Calculated properties

We ran a learned potential, which relaxed it where DFT didn't on rhombohedral Cu4In2Mg3 (R-3m, no. 166) and found that its volume, as a learned potential alone relaxes it is 16.82 Å³ per atom, its formation energy, as a learned potential alone relaxes it is -0.091 eV per atom and its energy above rivals, as a learned potential alone relaxes it is 35 meV per atom. We ran a learned potential, which relaxed it where DFT didn't on trigonal O6SbScTi (P312, no. 149) and found that its volume, as a learned potential alone relaxes it is 11.24 Å³ per atom, its formation energy, as a learned potential alone relaxes it is -2.817 eV per atom and its energy above rivals, as a learned potential alone relaxes it is 54 meV per atom. When tetragonal Na2P5Rh3Ru3 (I-4m2, no. 119) is calculated with a learned potential, which relaxed it where DFT didn't, the volume, as a learned potential alone relaxes it is 14.81 Å³ per atom, the formation energy, as a learned potential alone relaxes it is -0.628 eV per atom and the energy above rivals, as a learned potential alone relaxes it is 35 meV per atom. When Na4WO4Te (I41/amd) is calculated with the learned potential PET-MAD, at its own relaxed structure and not DFT's, the volume, as a learned potential alone relaxes it is 23.68 Å³ per atom, the formation energy, as a learned potential alone relaxes it is -1.887 eV per atom and the energy above rivals, as a learned potential alone relaxes it is 99 meV per atom. When triclinic Bi2Ca4Se7 (P-1, no. 2) is calculated with the learned potential PET-MAD, at its own relaxed structure and not DFT's, the volume, as a learned potential alone relaxes it is 28.61 Å³ per atom, the formation energy, as a learned potential alone relaxes it is -1.547 eV per atom and the energy above rivals, as a learned potential alone relaxes it is 52 meV per atom. We ran the learned potential PET-OMATPES, at its own relaxed structure and not DFT's on hexagonal AlNi2Zr (P63/mmc, no. 194) and found that its volume, as a learned potential alone relaxes it is 14.33 Å³ per atom, its formation energy, as a learned potential alone relaxes it is -0.623 eV per atom and its energy above rivals, as a learned potential alone relaxes it is -23 meV per atom.